Within PBEsol, Mn2Pt10AsP (space group I4/mmm) is found to have a formation energy of -0.34 eV atom⁻¹.

Within PBEsol, a cadmium dopant on a tungsten site (Cd_W) in scheelite-type barium tungsten oxide (space group I41/a) (1 out of 8) (remark: doubtful: this method may have relaxed the cell to another structure than the given one) is found to have a largest atomic spin magnetic moment of 0.559 Bohr magnetons.

A zinc dopant on a magnesium site (Zn_Mg) in Ca2MgS3 (space group P-3m1) (1 out of 4) was studied in r²SCAN, where its substitution energy equals 2.22 eV.

Within HSE06, a silicon dopant on an aluminum site (Si_Al) (site 2 of 2) in Ga3AlAs4 (space group R3m) (1 out of 6) is found to have a calculated width of the largest electronic gap close to E_F of 1.334 eV and a calculated energy of the lowest unoccupied state relative to the highest occupied state of 0.000 eV. In experiments on Ga0.75Al0.25As (alloy, F-43m), the band gap is 1.81 eV (film, 300 K, direct, reflectivity).

SrZrO3 (space group Pmc21) was studied in r²SCAN, where its formation energy equals -3.63 eV atom⁻¹. Experiment gives SrZrO3 (Pnma) a formation enthalpy of -1767.3 kJ/mol (298 K).

Within r²SCAN, a (110) slab of Ti2RuAu (space group P4/mmm) (4.3 Å thin film) is found to have a mean distance to the closest neighbouring atom of 2.524 Å, a distance between the top and bottom atomic planes of the slab of 2.067 Å and a shortest interatomic distance of 2.446 Å.

An arsenic dopant on a gallium site (As_Ga) in Ta2GaC MAX phase (space group P63/mmc) (1 out of 8) was studied in r²SCAN, where its density of states within about 0.4 eV of the Fermi energy equals 0.372 states/eV per atom.

An indium dopant on a zinc site (In_Zn) in Sr3CoZnO6 (space group R-3c) (1 out of 4) was studied in AM05, where its density of states within about 0.4 eV of the Fermi energy equals 0.368 states/eV per atom, its spin polarisation in the vicinity of the Fermi level equals -66.82 %, its cell spin magnetic moment equals 2.998 Bohr magnetons and its largest atomic spin magnetic moment equals 0.689 Bohr magnetons.

A (101) slab of Zr2TaGe2 (space group P4/mbm) (9.9 Å thin film) was studied in SevenNet-0 (machine-learned potential), where its E_surf equals 1.98 J/m2.

Within HSE06, MgTiN2 (space group R-3m) is found to have a volume of 9.7 Å3/atom.

A neutral iridium monovacancy (V_Ir) in Ca2IrAgC (space group P4/mmm) (supercell of 30 atoms) was studied in r²SCAN, where its mean outward relaxation of the nearest neighbours around the defect equals 0.050 Å and its max. displacement of host atoms equals 0.050 Å.

Within HSE06, a neutral native gold interstitial (Au_i) in Ni6AuAg3In2 (space group P3m1) (36 atoms per supercell, pure elements as reference) (remark: doubtful: it includes the strain energy of another functional's geometry) is found to have a ΔE_f of -0.62 eV.

Within BEEF-vdW, a (100) slab of HfW2TiO8 (space group Imm2) (10.1 Å thin film) is found to have a density of states within about 0.2 eV of the Fermi energy of 0.335 states/eV per atom.

Within vdW-DF-cx, a neutral interstitial hydrogen atom (H_i) in Sr3PdGa3 (space group P-1) (28 atoms per supercell, pure elements as reference) (remark: doubtful: it includes the strain energy of another functional's geometry) is found to have a ΔE_f of -0.51 eV.

A neutral vanadium monovacancy (v_V) (site 2 of 5) in V11Ir (space group C2/m) (supercell of 24 atoms) was studied in r²SCAN, where its density of states within about 0.4 eV of the Fermi energy equals 1.245 states/eV per atom.

A (100) slab of W5Mo4 (space group C2/m) (9.4 Å thin film) was studied in r²SCAN, where its density of states within about 0.2 eV of the Fermi energy equals 1.037 states/eV per atom.